When Ce on Sr's site in Aurivillius-phase SrBi2Ta2O9 [Cmc21] (with the pure elements as reservoirs) is calculated with r2SCAN with HSE06 band edges (remark: not checked against measurements), the formation energy with the Fermi level at midgap is -2.53 eV and the preferred defect charge q with the electron chemical potential at mid-gap is 2 e.
We ran rev-vdW-DF2 on adsorbed Al(N(CH3)2)F on NiAl(100) with Al termination (remark: this method missed its lab check) and found that its E_f [Al(s)/CH4(g)/NH3(g)/HF(g)/H2(g) references] is -1.87 eV.
When the aqueous oxidation of the Ge-Si bond of Ge(OH)2-Si on an edge of a ten-atom cage cut from silicon and capped with H, as on a (100) face, with Si elsewhere (a cluster model of SiGe) by HO2⁻ (3 more waters included explicitly, 1 mol dm⁻³ etchant, oxidation proceeds stepwise) is calculated with r2SCAN-D4/SMD//B3LYP-D4 (remark: this method missed its lab check), the free energy of the pre-reaction complex with respect to the isolated reactants at 25 °C is -8.1 kJ mol⁻¹, the G(TS1) − G(separated reactants) for Si–O formation at 25 °C is 20.6 kJ mol⁻¹, the ΔG(INT) vs. separated reactants (bond intact, 25 °C) is -10.0 kJ mol⁻¹, the Gibbs energy of the second transition state relative to the separated reactants (Ge-O forms, Ge-Si breaks and O-O breaks, 25 °C) is -7.7 kJ/mol and the free energy of the product complex with respect to the isolated reactants at 25 °C is -424.6 kJ mol⁻¹.
When fluorine at the oxygen position paired with yttrium at the hafnium position (FO–YHf) in HZO [#7] (alloy with ordered site occupancies, energetically preferred defect structure taken separately for each charge) is calculated with r2SCAN (remark: not checked against measurements), the relaxation volume of the defect with charge 0 is 6.9 Å3, the slope of the defect formation energy versus biaxial strain in the (001) plane (tensile positive) for charge state 0 is -116 meV/% and the formation energy change per unit tensile strain under [100] uniaxial stress, defect charge 0 is -39 meV/%.
When an O atom (bonded to 3 Ga; 2.68 Å from the defect) at an O vacancy holding two H (charge 0; as two H on metals; the missing O was bonded to 1 Ga and 3 Zn; nearest metals Zn at 2.0 Å, Ga at 2.2 Å, Zn at 2.3 Å, Zn at 2.3 Å and Ga at 3.3 Å) in amorphous Ga-Zn oxide (Ga:Zn = 1:2) is calculated with LAK on r2SCAN geometries (remark: such values missed their lab check; a learned potential made the glass), the ¹⁷O NMR quadrupolar coupling parameter C_Q is 5.29 MHz.
We ran r2SCAN molecular dynamics on the recoil ejection of W from the surface of initially clean W(110) with 3.5 H atoms added per nm² (outward normal recoil of W (10 W-W, 1 W-H surface bonds, depth 1.06 Å below the top atom), cell area 0.85 nm², 0 K) (remark: this method missed its lab check on differences between elements' cohesive energies; the free atom's calculated spin isn't the real one's; it passes close to another atom) and found that its min. recoil energy required for ejection is 10.8 eV and its ratio of threshold recoil energy to frozen-atom removal energy is 1.07.
We ran ωB97X-D3(BJ) on the TS of the protolysis RhCl3(g) + CH3C(O)OH(g) → Rh(CH3C(O)O)Cl2(g) + HCl(g) (via the spin-singlet route) and found that its breaking Rh–Cl bond length is 2.45 Å, its MBO of the breaking Rh–Cl bond is 0.50, its breaking H–O bond length is 1.42 Å, its MBO of the breaking H–O bond is 0.22, its bond-forming Rh···O distance is 1.94 Å and its Mayer bond order of the forming Rh-O bond is 0.85.
When Y on La's site next to interstitial O in hexagonal La2O3 [P-3m1] (charge -1, spin 1/2, about Cs symmetry, nucleus: O with 1 O at 2.09 Å and 5 La at 2.35 to 3.22 Å, 2.09 Å from the atom with the most spin) is calculated with r2SCAN on HSE06 geometries (remark: this charge is never the stable one; in a test radical the isotropic part was over 25% off the all-electron value), the Fermi contact hyperfine coupling a_iso of ¹⁷O is -125 MHz and the anisotropic ¹⁷O hyperfine coupling constant b (A∥ = a + 2b) is -64.9 MHz.
When thermal ALD of Pt on Pt(111) from Pt(CH3)3Cp, then H2 (doses: 10 Pa for 2 s then 100 Pa for 10 s, with 5 s purges) is calculated with a mean-field microkinetic model on r2SCAN+rVV10//rev-vdW-DF2 (worse than guessing on published processes) (remark: this model missed its lab check; the precursor already loosens a ligand as it lands; the model has no sink for the precursor's carbon, so any that stays limits growth; no growth of Pt; that may be false, as this functional puts deposition too far uphill; not yet steady), the net growth per cycle (GPC) of Pt at 200 °C is 0.085 atoms/nm².
When rhodium at the silicon position (RhSi) in zircon (ZrSiO4) (using elemental reference phases for the atomic chemical potentials) is calculated with HSE06 (remark: a hybrid suits this metal reservoir poorly; not checked against measurements), the formation energy with the Fermi level at midgap is 9.34 eV, the preferred defect charge q with the electron chemical potential at mid-gap is -1 e, the formation energy in the +2 charge state with the Fermi level at the valence band maximum is 7.19 eV, the formation energy in the +1 charge state with the Fermi level at the valence band maximum is 7.72 eV, the formation energy in the 0 charge state with the Fermi level at the valence band maximum is 9.43 eV and the formation energy in the -1 charge state with the Fermi level at the valence band maximum is 12.57 eV.
When gaseous Hf(CH3)3I is calculated with ωB97X-D3(BJ), the molecular dipole moment is 1.69 D.
When an O atom (neighbours Ga at 1.87 Å (which has 4 O), In at 2.08 Å (5 O), In at 2.19 Å (6 O); 3.76 Å from the defect) at an O vacancy (charge 0; the missing O was bonded to 2 In, 1 Ga and 1 Zn; nearest metals Zn at 1.5 Å, Ga at 1.6 Å, In at 2.7 Å, In at 2.7 Å and Zn at 3.2 Å) in amorphous In-Ga-Zn-O (In:Ga:Zn = 2:1:2) is calculated with r2SCAN with half a core hole (remark: such values missed their lab check; a learned potential made the glass), the O K-edge onset energy relative to that of the same atom in the defect-free cell is -0.27 eV and the O K-edge XAS centroid shift vs. the same atom in the defect-free structure is 0.07 eV.